Computed values

Task: estimate the PBEsol result for the (010) face of orthorhombic GaNbO4 (#65) (film thickness 6.7 Å).
Answer: computed smallest direct gap 2.906 eV

Task: estimate the HSE06@PBE result for the (11-20) face of rhombohedral AlBN2 (#160) (film thickness 7.2 Å).
Answer: computed smallest direct gap 3.545 eV

Task: estimate the PBE result for the (11-20) face of trigonal CaGaGeH (#156) (film thickness 10.4 Å).
Answer: computed smallest direct gap 0.710 eV

Q: What does revPBE+D3(BJ) give for rock salt NaF?
A: The computed smallest direct gap is 6.512 eV.
In experiments on NaF (Fm-3m), the band gap is 11.6 eV (NaCl structure).